1. amorphous indium gallium oxide with an atomic In:Ga ratio of 1:5, O atom (bonded to 1 In and 3 Ga; to 1 In and 2 Ga without the defect; 2.87 Å from the defect) at interstitial H (charge -1; as H on metal; nearest metals Ga at 1.5 Å, Ga at 2.6 Å, Ga at 2.7 Å, In at 2.8 Å and Ga at 3.1 Å): r²SCAN (remark: not checked against measurements; a learned potential made the glass; usually not the lowest form at this charge; includes a lasting rearrangement of the glass; without the cell's charged background, about 0.2 eV higher per unit of positive charge; with the core hole its sign may differ) initial-state O 1s binding-energy shift (relative to its element's mean in the defect-free film) 0.12 eV, initial-state O 1s binding-energy shift (relative to the same atom without the defect) 0.17 eV
2. amorphous indium gallium oxide with an atomic In:Ga ratio of 1:2, O atom (bonded to 1 In and 2 Ga; 3.83 Å from the defect) at an O vacancy (charge +2; the missing O was bonded to 1 In and 2 Ga; nearest metals Ga at 1.7 Å, Ga at 2.0 Å, In at 2.5 Å, Ga at 3.0 Å and Ga at 3.0 Å): r²SCAN (remark: not checked against measurements; a learned potential made the glass; without the cell's charged background, about 0.2 eV higher per unit of positive charge; with the core hole its sign may differ) initial-state O 1s binding-energy shift (relative to its element's mean in the defect-free film) 0.06 eV, initial-state O 1s binding-energy shift (relative to the same atom without the defect) 0.68 eV
3. a-In–Ga–Zn–O with cation ratio In:Ga:Zn = 2:3:1, O atom (bonded to 2 Ga and 1 Zn; 3.51 Å from the defect) at an O vacancy (charge 0; the missing O was bonded to 2 Ga and 1 Zn; nearest metals Ga at 1.5 Å, Zn at 1.8 Å, In at 2.5 Å, Ga at 3.0 Å and Zn at 3.2 Å): r²SCAN (remark: not checked against measurements; a learned potential made the glass; with the core hole its sign may differ) initial-state O 1s binding-energy shift (relative to its element's mean in the defect-free film) 0.02 eV, initial-state O 1s binding-energy shift (relative to the same atom without the defect) -0.09 eV
4. amorphous indium zinc oxide with an atomic In:Zn ratio of 2:1, O atom (bonded to 3 In; 3.04 Å from the defect) at an O vacancy (charge 0; the missing O was bonded to 3 In; nearest metals In at 1.7 Å, In at 2.1 Å, In at 3.4 Å, In at 3.6 Å and In at 3.8 Å): r²SCAN (remark: not checked against measurements; a learned potential made the glass; it may ionize in a larger cell; with the core hole its sign may differ) initial-state O 1s binding-energy shift (relative to its element's mean in the defect-free film) -0.30 eV, initial-state O 1s binding-energy shift (relative to the same atom without the defect) -0.06 eV
5. amorphous gallium zinc oxide with an atomic Ga:Zn ratio of 2:1, O atom (bonded to 1 Ga and 2 Zn; 3.73 Å from the defect) at an O vacancy (charge 0; the missing O was bonded to 2 Ga and 1 Zn; nearest metals Ga at 1.6 Å, Zn at 1.8 Å, Ga at 2.3 Å, Ga at 2.5 Å and Zn at 3.4 Å): r²SCAN (remark: not checked against measurements; a learned potential made the glass; with the core hole its sign may differ) initial-state O 1s binding-energy shift (relative to its element's mean in the defect-free film) -0.04 eV, initial-state O 1s binding-energy shift (relative to the same atom without the defect) 0.03 eV
6. amorphous InGaZnO<sub>4</sub>, O atom (bonded to 1 Ga and 2 Zn; 2.70 Å from the defect) at interstitial H (charge +1; as a hydroxyl; nearest metals Ga at 2.6 Å, In at 2.7 Å, In at 2.7 Å, Ga at 3.0 Å and Zn at 3.4 Å): r²SCAN (remark: not checked against measurements; a learned potential made the glass; includes a lasting rearrangement of the glass; without the cell's charged background, about 0.2 eV higher per unit of positive charge; with the core hole its sign may differ) initial-state O 1s binding-energy shift (relative to its element's mean in the defect-free film) -0.56 eV, initial-state O 1s binding-energy shift (relative to the same atom without the defect) -0.10 eV
7. a-In–Ga–Zn–O with cation ratio In:Ga:Zn = 2:1:3, O atom (bonded to 1 In, 1 Ga and 1 Zn; to 2 In, 1 Ga and 1 Zn without the defect; 3.67 Å from the defect) at an O vacancy (charge +2; the missing O was bonded to 3 In and 1 Zn; nearest metals Zn at 2.1 Å, In at 2.2 Å, In at 2.4 Å, In at 2.6 Å and In at 3.5 Å): r²SCAN (remark: not checked against measurements; a learned potential made the glass; includes a lasting rearrangement of the glass; without the cell's charged background, about 0.2 eV higher per unit of positive charge; with the core hole its sign may differ) initial-state O 1s binding-energy shift (relative to its element's mean in the defect-free film) 0.08 eV, initial-state O 1s binding-energy shift (relative to the same atom without the defect) -0.43 eV
8. amorphous indium gallium oxide with an atomic In:Ga ratio of 2:1, O atom (bonded to 2 In and 2 Ga; 3.93 Å from the defect) at interstitial H (charge -1; as a hydroxyl; nearest metals Ga at 2.3 Å, Ga at 2.4 Å, In at 2.6 Å, In at 2.8 Å and Ga at 3.0 Å): r²SCAN (remark: not checked against measurements; a learned potential made the glass; it may ionize in a larger cell; metals trap two of the electrons, and in HSE06 such forms are almost never as stable as charge +1; includes a lasting rearrangement of the glass; without the cell's charged background, about 0.2 eV higher per unit of positive charge; with the core hole its sign may differ) initial-state O 1s binding-energy shift (relative to its element's mean in the defect-free film) 0.34 eV, initial-state O 1s binding-energy shift (relative to the same atom without the defect) 0.13 eV
9. amorphous Ga<sub>2</sub>O<sub>3</sub>, O atom (bonded to 3 Ga; 2.90 Å from the defect) at an O vacancy (charge +2; the missing O was bonded to 3 Ga; nearest metals Ga at 2.1 Å, Ga at 2.1 Å, Ga at 2.2 Å, Ga at 3.1 Å and Ga at 3.1 Å): r²SCAN (remark: not checked against measurements; a learned potential made the glass; without the cell's charged background, about 0.2 eV higher per unit of positive charge; with the core hole its sign may differ) initial-state O 1s binding-energy shift (relative to its element's mean in the defect-free film) 0.35 eV, initial-state O 1s binding-energy shift (relative to the same atom without the defect) 0.40 eV
10. amorphous In-Ga-Zn oxide (In:Ga:Zn = 3:2:1), O atom (bonded to 3 In and 1 Zn; 3.46 Å from the defect) at an O vacancy (charge 0; the missing O was bonded to 2 In, 1 Ga and 1 Zn; nearest metals Ga at 1.5 Å, In at 2.1 Å, In at 2.6 Å, Zn at 2.9 Å and Zn at 3.0 Å): r²SCAN (remark: not checked against measurements; a learned potential made the glass; with the core hole its sign may differ) initial-state O 1s binding-energy shift (relative to its element's mean in the defect-free film) -0.15 eV, initial-state O 1s binding-energy shift (relative to the same atom without the defect) -0.21 eV